DFT results

Task: estimate the PBE0-D3(BJ)/SMD//B3LYP-D4 result for the aqueous cleavage of the Ge-O bond of Ge(GeH3)(OH)2-OGeH3 (a cluster model of germanium's native oxide) by H2O2 (keeping its O-O bond) (explicit solvation by 3 further H2O, 1 mol dm⁻³ etchant, by an associative mechanism) (remark: this method missed its lab check; in ωB97M-V/SMD it lies below a neighboring minimum, so is no barrier from that side).
Answer: Gibbs free energy of the first transition state (Ge-O bond formation and 2 H transfers) relative to the separated reactants at 25 °C 72.2 kJ/mol, relative Gibbs energy of TS2 (hydrogen transfer, 25 °C, separated reactants as zero) 69.2 kJ/mol and Gibbs free energy of TS3 (Ge-O bond cleavage) relative to the separated reactants at 25 °C 48.8 kJ/mol

Task: estimate the RPBE//rev-vdW-DF2 result for SiH2I* on Si-terminated RhSi(011) (MnP prototype, b < a < c) at a preadsorbed I coverage of 8.2 nm⁻² (simulation cell of 1.58 nm² in the surface plane) (remark: the same calculation in rev-vdW-DF2 missed its lab check on clean surfaces; the layer rearranges into a higher form than its reference, and a lower one may exist; an adsorbed state may be short-lived).
Answer: energy of formation from SiH4(g), HI(g) and H2(g) 1.20 eV and coverage-induced change in adsorption energy from the clean surface (positive if weaker) 2.66 eV

Q: What does HISS give for an N dangling bond (backed by three Al) with added F near the interface of Al2O3 on Al0.25Ga0.75N(0001) (1.3 Å into the Al0.25Ga0.75N from interface 2, the N face, (000-1), of Al0.25Ga0.75N against Al2O3) (remark: one site in one model; the site was built around H, so may be tight; a lower structure may be missing; the passivant doesn't stay bonded at the defect; the defect moves or rebonds away from this site; not checked against measurements)?
A: The reaction energy ΔE of passivation by atom exchange with F2 molecules, for a Fermi level in the middle of the Al0.25Ga0.75N band gap (ΔE < 0 if exothermic) is -1.89 eV and the passivation energy using HF, liberating 1/2 H2, negative when exothermic, with EF at gap centre of Al0.25Ga0.75N is 1.15 eV.

Task: estimate the HSE06 on r²SCAN geometries result for an H atom (neighbours Ga at 1.56 Å (which has 3 O), Ga at 2.06 Å (4 O); nearest O at 2.38 and 2.54 Å) at an O vacancy with one H 3.7 Å away (charge 0; as H on metal; the missing O was bonded to 3 Ga; the metals nearest to the vacant site are Ga at 1.8 Å, Ga at 1.9 Å, In at 2.7 Å, Ga at 2.9 Å and Ga at 3.8 Å) in amorphous oxide of In and Ga in the atomic ratio 1:2 (remark: a learned potential made the glass; this form is never the stable one in HSE06).
Answer: integrated s spin density within the atom's PAW sphere 0.002 electrons